aqueous Si-H on the dimer of a nine-atom cage cut from Si(100) and capped with H, before any attack on the bond shown by the dash
functional: ωB97M-V/SMD//B3LYP-D4
Wiberg bond order between the central Si and the leaving H: 0.96
IAO net charge q(Si) of the central atom: 0.04 e
q_IAO(leaving H): -0.08 e
HOMO energy level (E_HOMO): -8.945 eV
LUMO eigenvalue (state may have diffuse character): 0.280 eV

first transition state in the aqueous cleavage of the Si-H bond of Si(OSiH3)(SiH3)(OH)-H (a cluster model of silicon with oxygen) by OH⁻, 3 further explicit waters, etchant at 1 mol/L, associative path; at this point: Si-O forms and 2 H transfers
functional: ωB97M-V/SMD//B3LYP-D4
Wiberg bond order between the central Si and the leaving H: 0.86
IAO net charge q(Si) of the central atom: 1.24 e
q_IAO(leaving H): -0.20 e
WBI(Si–O, forming): 0.06

the first intermediate in the aqueous cleavage of the Si-H bond of Si(OH)F2-H by OH⁻, 3 further explicit waters, etchant at 1 mol/L, associative path; at this point: adduct
functional: ωB97M-V/SMD//B3LYP-D4
Wiberg bond order between the central Si and the leaving H: 0.81
IAO net charge q(Si) of the central atom: 1.72 e
q_IAO(leaving H): -0.26 e

intermediate in the aqueous cleavage of the Si-H bond of Si(GeH3)3-H (a cluster model of SiGe) by water, 3 further explicit waters, in pure water, associative path; at this point: adduct
functional: ωB97M-V/SMD//B3LYP-D4
Wiberg bond order between the central Si and the leaving H: 0.89
IAO net charge q(Si) of the central atom: 0.51 e
q_IAO(leaving H): -0.15 e
Wiberg bond order (WBO) of the new silicon–oxygen bond: 0.41

the intermediate in the aqueous cleavage of the Si-H bond of Si(SiH3)2F-H (a cluster model of silicon) by OH⁻, 3 further explicit waters, etchant at 1 mol/L, associative path; at this point: adduct
functional: ωB97M-V/SMD//B3LYP-D4
Wiberg bond order between the central Si and the leaving H: 0.90
IAO net charge q(Si) of the central atom: 0.75 e
q_IAO(leaving H): -0.17 e
Wiberg bond order (WBO) of the new silicon–oxygen bond: 0.53

first intermediate in the aqueous cleavage of the Si-H bond of Si(BH3⁻)(SiH3)(OH)-H (a cluster model of silicon with boron) by OH⁻, 3 further explicit waters, etchant at 1 mol/L, associative path; at this point: adduct
functional: ωB97M-V/SMD//B3LYP-D4
remark: continuum solvation is poor at so high a charge
Wiberg bond order between the central Si and the leaving H: 0.89
IAO net charge q(Si) of the central atom: 0.80 e
q_IAO(leaving H): -0.20 e

the second transition state in the aqueous cleavage of the Si-H bond of Si(GeH3)F2-H (a cluster model of SiGe) by OH⁻, 3 further explicit waters, etchant at 1 mol/L, associative path; at this point: Si-H breaks
functional: ωB97M-V/SMD//B3LYP-D4
Wiberg bond order between the central Si and the leaving H: 0.11
IAO net charge q(Si) of the central atom: 1.61 e
q_IAO(leaving H): -0.54 e

first transition state in the aqueous oxidation of the Si-H bond of SiH(SiH3)2-H (a cluster model of silicon) by HO2⁻, 3 further explicit waters, etchant at 1 mol/L, multistep oxidation; at this point: Si-O forms
functional: ωB97M-V/SMD//B3LYP-D4
Wiberg bond order between the central Si and the leaving H: 0.83
IAO net charge q(Si) of the central atom: 0.30 e
q_IAO(leaving H): -0.23 e
WBI(Si–O, forming): 0.20

second transition state in the aqueous cleavage of the Si-H bond of Si(SiH3)2(OH)-H (a cluster model of silicon) by OH⁻, 3 further explicit waters, etchant at 1 mol/L, associative path; at this point: Si-H breaks and 2 H transfers
functional: ωB97M-V/SMD//B3LYP-D4
Wiberg bond order between the central Si and the leaving H: 0.09
IAO net charge q(Si) of the central atom: 1.05 e
q_IAO(leaving H): -0.42 e

second transition state in the aqueous cleavage of the Si-H bond of SiH2(GeH3)-H (a cluster model of SiGe) by HF, 3 further explicit waters, etchant at 1 mol/L, associative path; at this point: Si-H breaks and H transfer
functional: ωB97M-V/SMD//B3LYP-D4
Wiberg bond order between the central Si and the leaving H: 0.43
IAO net charge q(Si) of the central atom: 0.78 e
q_IAO(leaving H): -0.28 e

second transition state in the aqueous oxidation of the Si-H bond of Si(OH)3-H by peracetic acid, 3 further explicit waters, etchant at 1 mol/L, multistep oxidation; at this point: 2 H transfers
functional: ωB97M-V/SMD//B3LYP-D4
Wiberg bond order between the central Si and the leaving H: 0.80
IAO net charge q(Si) of the central atom: 1.62 e
q_IAO(leaving H): -0.24 e

first transition state in the aqueous cleavage of the Si-H bond of Si(AsH2)(SiH3)(OH)-H (a cluster model of silicon with arsenic) by F⁻, 3 further explicit waters, etchant at 1 mol/L, associative path; at this point: Si-F forms
functional: ωB97M-V/SMD//B3LYP-D4
Wiberg bond order between the central Si and the leaving H: 0.87
IAO net charge q(Si) of the central atom: 0.90 e
q_IAO(leaving H): -0.19 e
WBI(Si–F, forming): 0.18